Simulation summary

the reaction Si2H6* + Cl* → SiH3SiH2* + HCl* on Si-terminated C54-TiSi2(111) precovered with 10.3 Cl per nm² (simulation cell of 1.36 nm² in the surface plane) was studied in RPBE//rev-vdW-DF2 (remark: not checked against measurements; the surface itself rearranges; the layer rearranges into a lower form than its reference; an adsorbed state may be short-lived; it may split as it lands; the layer rearranges into a higher form than its reference, and a lower one may exist; the layer has a lower arrangement that the search missed; may include a further rebuilding of the surface), where its ΔEr (each adsorbed species calculated separately) equals 0.58 eV.

Within r2SCAN, wurtzite GaN with In on 8.33% of the cation sites ((0001) film at 0% biaxial strain, one quasi-random Ga44In4N48 cell) (remark: not checked against measurements) is found to have a unit-cell dimension a of 3.214 Å and a cell length c of 5.229 Å.